formula	space group	system	method	remark	result	experimental value
O3-NaCoO₂	-	-	PBE	-	lattice constant a 2.930 Å; lattice constant c 15.67 Å	a = 2.88, c = 15.58 Å (rhombohedral, ABCABC oxygen packing, powder)
hexagonal Rb₃Sb	P6₃/mmc, #194	-	PBEsol	-	lattice constant a 6.289 Å; lattice constant c 11.13 Å	a = 6.28 Å (Na3As type)
GaAlN₂	P3m1, #156	-	PBE	-	lattice constant a 3.173 Å; lattice constant c 15.41 Å	-
ZnPb	Pm3̄m, #221	Cd incorporated on the Zn sublattice, 1 out of 16	r²SCAN	-	lattice constant a 3.623 Å; mean distance from the doped site to its 8 nearest neighbours 3.237 Å; change in volume per atom 1.040 %	-
IrCoGeSi	P2₁, #4	-	r²SCAN	-	lattice constant a 4.592 Å; lattice constant b 4.724 Å; lattice constant c 4.757 Å; density 11.33 g/cm³; mean distance to the nearest neighbour 2.321 Å; β of the conventional cell 91.25 °	-
CuSe	P4/nmm, #129	-	PBE+D3(BJ)	-	lattice constant a 3.717 Å; lattice constant c 5.237 Å	-
FeCo₃PtNi₃	Pmm2, #25	Ir incorporated on the Co sublattice (site 2 of 2), doped with 8.33% iridium	PBEsol	-	lattice constant a 3.541 Å; lattice constant b 5.075 Å; lattice constant c 5.027 Å; mean distance from the doped site to its 12 nearest neighbours 2.550 Å; change in volume per atom 1.320 %	-
LiBa₃Ru₂O₉	P6₃/mmc, #194	Mo incorporated on the Ru sublattice, 1 out of 4	PBE	not the ground state	lattice constant a 5.844 Å; lattice constant c 14.36 Å; mean distance from the doped site to its 6 nearest neighbours 1.954 Å; change in volume per atom 0.788 %	-
ZrTaN₂	P6̄m2, #187	Ti incorporated on the Zr sublattice, 1 out of 9	PBEsol	-	lattice constant a 3.028 Å; lattice constant c 5.507 Å; mean distance from the doped site to its 6 nearest neighbours 2.226 Å; change in volume per atom -1.049 %	-
TaNbO5	Pmc21	F substituting for O (next to 1 Nb and 2 Ta), 1 in 20	PBEsol	-	lattice constant a 3.778 Å; lattice constant b 7.412 Å; lattice constant c 6.205 Å; mean distance from the doped site to its 3 nearest neighbours 2.229 Å; change in volume per atom 1.081 %	-
HfNbC₂	R3̄m, #166	-	r²SCAN	-	lattice constant a 3.215 Å; lattice constant c 15.80 Å	-
ZnO	F4̄3m, #216	-	PBE	-	lattice constant a 4.617 Å	a = 4.463 Å (zinc blende)